Calculated properties

formula; system; functional; remark; result
dissociation of RuO(chd)* into RuO* and chd* on Ru(10-15); chd: 1,3-cyclohexadiene; rev-vdW-DF2; -; "length of the breaking Ru-C bond in the transition state 3.35 Å; ν_imag of the transition state (magnitude, slab frozen) 101 1/cm; net charge on the adsorbate at the saddle point (Bader partitioning) -0.89 e; ZPE correction to the forward barrier 0.01 eV"
(0001)-oriented α-phase Al2O3 (initially adsorbate-free) with 2 F substituted per O removed, at 2.9 O removed per nm²; reaction O(surface) + 2 HF(g) → 2 F(surface) + H2O(g), 1.37 nm² cell; RPBE//r²SCAN+rVV10; not checked against measurements; "average reaction energy from zero to this coverage -2.59 eV; mean energy of reaction for raising the coverage from 0.7 per nm² to this value -2.65 eV"
clean (111) surface of iridium; "surface Ir atom (bonded to 9 Ir, and to Mo of the adsorbate; 0.1 Å above the adsorbate-free surface's top heavy atom) beside the adsorbed product of the step MoO2Cl2 → MoO2Cl* + Cl*, coverage 0.98 per nm²"; r²SCAN+rVV10; the product may have lower forms; "minimum bond distance r_min(Ir–Ir) 2.65 Å; upper end of the Ir–Ir bond-length range 2.84 Å; length of the Ir-Mo bond to the adsorbed species 2.46 Å"
single Co atom adsorbed on Ta(110) at a biaxial strain of −1.5%; -; PBEsol; "not checked against measurements; functionals disagree on its spin"; surface migration energy by the hopping mechanism, easiest direction 0.532 eV
glassy InGaZnO4; "O atom (neighbours Zn at 1.97 Å (which has 4 O), Zn at 1.98 Å (4 O), In at 2.09 Å (5 O), Zn at 2.27 Å (4 O); 2.37 Å from the defect) at an O vacancy (charge 0; the missing O was bonded to 1 In and 3 Zn; nearest metals Zn at 1.7 Å, Zn at 1.9 Å, In at 2.0 Å, Zn at 2.5 Å and Ga at 3.5 Å)"; LAK ΔSCF on r²SCAN geometries; "not checked against measurements; a learned potential made the glass; it may ionize in a larger cell"; oxygen 1s core-level binding energy minus its mean value in the film without defects -0.41 eV
bare monoclinic HfO2(-111) substrate; ordered monolayer of the amine C12H27N (R-NH2 → RNH2*, R = dodecyl), 4.58 molecules per nm², 2 per cell; BEEF-vdW on rev-vdW-DF2 geometries; "this kind of calculation missed its lab check; such changes were mostly too negative"; work function shift ΔΦ on coating (vacuum-level step, excluding band bending) -2.70 eV
the gas-phase dissociation iPr → CMe2 + H; parent molecule: isopropyl radical; CCSD(T)//ωB97X-D3(BJ); "not checked against measurements; a ground state's spin is unsure"; dissociation energy at 0 K 4.38 eV
isolated neutral In–I atom pair; lowest electronic state found, spin-unrestricted; scalar-relativistic r²SCAN; -; "⟨S**2⟩ at r = 1.4 Å 0.00; ⟨S**2⟩ at r = 1.5 Å 0.00; ⟨S**2⟩ at r = 1.6 Å 0.00; ⟨S**2⟩ at r = 1.8 Å 0.00; ⟨S**2⟩ at r = 2 Å 0.00; ⟨S**2⟩ at r = 2.2 Å 0.00"